Computed values

crystal, case, theory, remark, transition-state energy (relative to the separated reactants) [eV], activation barrier (from the adsorbed state) [eV], "shift of the transition-state energy by the inhibitor (inhibited less uninhibited surface, each at its best site) [eV]"
pristine Ru(0001), "reaction HfCp(NMe2)3 → Hf(C5H5)(NMe2)2* + NMe2* (HfCp(NMe2)3 = (cyclopentadienyl)tris(dimethylamido)hafnium) at a full inhibitor layer of butyltrihydroxysilane (bound by Si(nBu)(OH)3 → SiC4H11O3* + ½ H2; 5.1 per nm²), 1.57 nm² surface unit cell", optB88-vdW//r2SCAN+rVV10, "not checked against measurements; a surface atom is drawn up, over an unknown barrier; from a constrained structure, not a true saddle", 4.76, 5.70, 6.46